[r²SCAN] Y3IrO7 (space group Cmcm): m_h* along c = 2.6 m_0, b-axis hole mass m_h,b = 3.8 m_0, m_h* along a = 7.5 m_0